DFT results

| Compound | Symmetry | System | Method | CBM depth below vacuum [eV] |
|---|---|---|---|---|
| AuGaS2 | R-3m | (11-20) surface, 3.6 Å film | PBEsol | 3.87 |